Computed values

Within r2SCAN, LiBaCa [P63/mmc] is found to have a maximum on-site magnetic moment of 0.23 μB, a magnetisation μ0M of 0.06 T, an absolute value of the spin polarization at EF of 0.0 % and an energy advantage of parallel spin alignment over the best alternative arrangement of 23 meV per magnetic atom.
Within r2SCAN+D4, SiCH5Cl [Cmc21] is found to have a calculated band-gap energy of 6.2 eV.